Calculated properties

formula  space group  theory  remark  energy of mixing from Al2PAs and In2PAs in the Cm structure [meV/atom]
Al5InP3As3  P1, No. 1  PBEsol  doubtful: it includes the strain energy of another functional's geometry  5.264